DFT results

* BaCaFeN2 (space group C2/m): DFT-r2SCAN (remark: not the ground state) density of states within about 0.2 eV of the Fermi energy 0.143 states/eV per atom, electron spin polarization in an energy window around E_F -29.22 %, largest atomic spin magnetic moment 2.320 μB
* rhombohedral Ni3C, Re_{Ni}, 1 in 24: SevenNet-0 (machine-learned potential) ΔE_sub 0.29 eV